{"compound": "monoclinic CuGaSSe", "space_group": "#9", "method": "DFT (PBE)", "mh* (harmonic average over directions) [m0]": 0.197}
{"compound": "tetragonal ordered Ba0.5Ca0.5HfO3", "space_group": "#123", "method": "BLYP", "remark": "doubtful", "mh* (harmonic average over directions) [m0]": 1.319}
{"compound": "rhombohedral YSc3InN5", "space_group": "#160", "method": "AM05", "mh* (harmonic average over directions) [m0]": 0.399}
{"compound": "monoclinic TiSi2O6", "space_group": "#5", "method": "GLLB-SC", "mh* (harmonic average over directions) [m0]": 3.798}
{"compound": "monoclinic ordered Ga0.25Al0.75N", "space_group": "#9", "method": "DFT (LDA)", "mh* (harmonic average over directions) [m0]": 0.597}
{"compound": "cubic CsInMoS4", "space_group": "#216", "method": "DFT (PBE)", "mh* (harmonic average over directions) [m0]": 0.949}
{"compound": "cubic BaBF4I", "space_group": "#216", "method": "revPBE", "remark": "doubtful", "mh* (harmonic average over directions) [m0]": 5.314}
{"compound": "hexagonal ordered W0.5Mo0.5SeTe", "space_group": "#187", "system": "(0001) in-plane biaxial strain of -1.2%", "method": "DFT (LDA)", "mh* (harmonic average over directions) [m0]": 0.570, "strain energy per atom [meV atom⁻¹]": 4.371, "mean in-plane stress σ∥ (positive = tensile) [GPa]": -2.586}
{"compound": "tetragonal Pb2SnTiO6", "space_group": "#99", "method": "DFT (PBEsol)", "mh* (harmonic average over directions) [m0]": 0.617}
{"compound": "tetragonal ordered Hf0.75Zr0.25O2", "space_group": "#123", "method": "DFT (PBE)", "remark": "doubtful", "mh* (harmonic average over directions) [m0]": 0.725}
{"compound": "rhombohedral ordered Mg0.2Cd0.4Zn0.4S", "space_group": "#160", "system": "at 2 GPa", "method": "WC", "mh* (harmonic average over directions) [m0]": 0.458}
{"compound": "PbSbAsO6", "space_group": "P-31c", "system": "+2.4% biaxial strain in the (0001) plane, other dimensions held", "method": "DFT (PBEsol)", "mh* (harmonic average over directions) [m0]": 0.682, "mean in-plane stress σ∥ (positive = tensile) [GPa]": 7.897}
{"compound": "rhombohedral Li2MgSi2O6", "space_group": "#148", "method": "PBE+D3", "mh* (harmonic average over directions) [m0]": 2.660}
{"compound": "Cu2GaAlS4", "space_group": "I-4", "system": "+0.75% biaxial strain in the (001) plane", "method": "vdW-DF2", "mh* (harmonic average over directions) [m0]": 0.544, "strain energy per atom [meV atom⁻¹]": 0.591, "mean in-plane stress σ∥ (positive = tensile) [GPa]": 0.600}
{"compound": "trigonal ordered In0.75Ga0.25Se0.75S0.25", "space_group": "#156", "method": "PBE+D3(BJ)", "mh* (harmonic average over directions) [m0]": 0.146, "VRH shear modulus G [GPa]": 16.13, "VRH-averaged elastic modulus E [GPa]": 40.75, "c11 [GPa]": 70.65, "c12 [GPa]": 24.11}
{"compound": "orthorhombic RbPbI2Br", "space_group": "#47", "method": "SCAN", "mh* (harmonic average over directions) [m0]": 0.354}